Computed values

compound & space group & system & functional & remark & result \\
\hline
AlGa$_2$Sb$_3$ & I$\bar{4}$m2 & - & GGA-PBE & - & elastic constant C33 73.60 GPa; elastic constant C44 36.17 GPa; Poisson's ratio (Hill average) 0.240; Vickers hardness (empirical estimate) 4.386 GPa; longitudinal speed of sound in a polycrystal 4.168 km/s; transverse speed of sound in a polycrystal 2.438 km/s \\
CrFeHgZn & P4mm & at 8 GPa & GGA-PBEsol & not the ground state & change in volume -5.754 % \\